First-principles data

rhombohedral WRe$_3$S$_4$Se$_4$ (space group #160)
functional: PBE+D3(BJ)
cell volume per atom: 18.1 Å³ per atom

triclinic SnSiGe$_2$ (space group #1), neutral Ge antisite on the Si site (site 1 of 3), supercell size: 24 atoms
functional: LDA
calculated electronic gap between occupied and empty levels: 0.017 eV

orthorhombic Ti$_2$SiGe (space group #47), As-on-Si substitution, substituted fraction x = 1/8
functional: PET-OMat-S (machine-learned potential)
substitution energy: -0.28 eV

hexagonal NbTa$_2$HfN$_4$ (space group #187), Ti-on-Hf substitution, substituted fraction x = 1/4
functional: PET-OMAD-S (machine-learned potential)
substitution energy: -0.24 eV